Simulation summary

PBEsol predicts that C_N in rhombohedral Sr4N2HBr in R-3m (1 out of 8) has a total spin moment per cell of 1 μB and a largest on-site spin moment of 0.666 μB.
PBEsol predicts that Mo substituting for Ge in Ge2As2Te5 in P-3m1 (1 in 8) (remark: doubtful: the moment doesn't fit the electron count, so bands are partly filled on this k-mesh) has a total spin moment per cell of 3.086 μB and a largest on-site spin moment of 2.667 μB.
PBEsol predicts that V_Ga× (site 2 of 3) in triclinic InGa6P7 in P1 (28 atoms per supercell) (remark: doubtful) has a total spin moment per cell of 0.165 μB and a largest on-site spin moment of 0.046 μB.
r2SCAN gives a neutral Te-on-Cd antisite (next to 4 Se) in CdHgSeTe in P3m1 (32-atom cell) (remark: doubtful) a total spin moment per cell of 0.112 μB and a largest on-site spin moment of 0.036 μB.